First-principles data

[r2SCAN+rVV10] TlScSn2Cl8 (space group P-1): electrons per atom (filled shells, Tl 6s) = 2.0, band centre from the valence band top (filled shells, Tl 6s) = -3.14 eV, electrons per atom (filled shells, Tl 6p) = 0.7, electrons per atom (filled shells, Sc 3d) = 1.5, electrons per atom (filled shells, Sn 5s) = 1.9, band centre from the valence band top (filled shells, Sn 5s) = -4.37 eV
[r²SCAN] Zr3Cu (space group No. 63): electrons per atom (filled shells, Zr 4d) = 3.1, band centre from the Fermi level (filled shells, Zr 4d) = -1.48 eV, electrons per atom (filled shells, Cu 3d) = 9.6, band centre from the Fermi level (filled shells, Cu 3d) = -3.80 eV
[r²SCAN] Tl2CoCr2Se6 (space group No. 12): electrons per atom (filled shells, Tl 6s) = 1.8, band centre from the Fermi level (filled shells, Tl 6s) = -5.12 eV, electrons per atom (filled shells, Tl 6p) = 1.0, electrons per atom (filled shells, Co 3d) = 7.7, band centre from the Fermi level (filled shells, Co 3d) = -1.55 eV, electrons per atom (filled shells, Cr 3d) = 4.7
[r²SCAN] IrPt2Zn6 (space group No. 12): electrons per atom (filled shells, Ir 5d) = 8.6, band centre from the Fermi level (filled shells, Ir 5d) = -2.35 eV, electrons per atom (filled shells, Pt 5d) = 9.3, band centre from the Fermi level (filled shells, Pt 5d) = -3.58 eV, electrons per atom (filled shells, Zn 3d) = 10, band centre from the Fermi level (filled shells, Zn 3d) = -7.58 eV
[r2SCAN+rVV10] Tb7MnBr12 (space group No. 148): electrons per atom (filled shells, Tb 5d) = 1.9, band centre from the valence band top (filled shells, Tb 5d) = -2.94 eV, electrons per atom (filled shells, Mn 3d) = 5.5, band centre from the valence band top (filled shells, Mn 3d) = -2.49 eV, electrons per atom (filled shells, Br 4p) = 5.3, band centre from the valence band top (filled shells, Br 4p) = -5.21 eV
[r2SCAN+U] CsCrAs2O7 (space group No. 14): electrons per atom (filled shells, As 4p) = 1.2, band centre from the valence band top (filled shells, As 4p) = -5.56 eV, electrons per atom (filled shells, O 2p) = 5.0, band centre from the valence band top (filled shells, O 2p) = -3.20 eV
[r²SCAN] LaNiGa6 (space group P4/mmm): electrons per atom (filled shells, Ga 4s) = 1.0, band centre from the Fermi level (filled shells, Ga 4s) = -6.95 eV, electrons per atom (filled shells, Ga 4p) = 2.1, band centre from the Fermi level (filled shells, Ga 4p) = -3.74 eV
[r²SCAN] CuGePSe (space group No. 160): electrons per atom (filled shells, Cu 3d) = 9.7, band centre from the Fermi level (filled shells, Cu 3d) = -2.84 eV, electrons per atom (filled shells, Ge 4s) = 1.4, band centre from the Fermi level (filled shells, Ge 4s) = -10.30 eV, electrons per atom (filled shells, Ge 4p) = 2.3, electrons per atom (filled shells, P 3p) = 3.6
[r²SCAN] α-calcium pentafluoroaluminate: electrons per atom (filled shells, Al 3p) = 0.5, band centre from the valence band top (filled shells, Al 3p) = -3.22 eV, electrons per atom (filled shells, F 2p) = 5.7, band centre from the valence band top (filled shells, F 2p) = -1.78 eV
[r²SCAN] Ba3Gd4O9 (space group No. 155): electrons per atom (filled shells, Ba 5p) = 5.9, band centre from the valence band top (filled shells, Ba 5p) = -11.07 eV, electrons per atom (filled shells, Gd 5d) = 1.3, band centre from the valence band top (filled shells, Gd 5d) = -1.93 eV, electrons per atom (filled shells, Gd 4f) = 7.1, band centre from the valence band top (filled shells, Gd 4f) = -1.89 eV
[r2SCAN+U] FeZr2F11 (space group Ibam): electrons per atom (filled shells, Fe 3d) = 5.5, band centre from the valence band top (filled shells, Fe 3d) = -5.30 eV, electrons per atom (filled shells, Zr 4d) = 1.5, band centre from the valence band top (filled shells, Zr 4d) = -2.91 eV, electrons per atom (filled shells, F 2p) = 5.6, band centre from the valence band top (filled shells, F 2p) = -1.71 eV
[r2SCAN+U] Na2CoF4 (space group No. 55): electrons per atom (filled shells, Co 3d) = 7.1, band centre from the valence band top (filled shells, Co 3d) = -2.17 eV, electrons per atom (filled shells, F 2p) = 5.8, band centre from the valence band top (filled shells, F 2p) = -3.66 eV